Simulation summary

an optimally tuned hybrid gives triclinic Al6F19 (space group #1) a calculated band gap of 11.38 eV. DFT-HSE06 predicts that orthorhombic NH4CsAg2Cd2I8 (space group #16) has a calculated least direct gap of 3.45 eV. DFT-HSE06 predicts that monoclinic AgBeGaTe3 (space group #9) has a calculated least direct gap of 1.40 eV and a calculated band gap with spin-orbit coupling of 1.20 eV. r2SCAN+rVV10 predicts that orthorhombic Cu4Te5Se (space group #59) has a density of 6.85 g/cm³, an energy above competing phases of 71 meV/atom, a cohesive energy of 3.18 eV/atom and a states at Fermi level of 0.56 per eV per atom. DFT-r2SCAN predicts that the (10-11) surface of rhombohedral Li2Mo3Se4 (space group #148) has a surface energy of 0.35 J/m². DFT-r2SCAN gives the (001) surface of MnCoSi2 (space group P21) a surface energy of 1.86 J/m². DFT-r2SCAN gives triclinic Li13Cu4MgAl15Se7S25 (space group #1) an energy of formation of -1.29 eV per atom. DFT-r2SCAN gives a neutral oxygen vacancy (VO) in trigonal K2BaHfW2O9 (space group #156) a change of the net moment by a vacancy of 1.09 μB.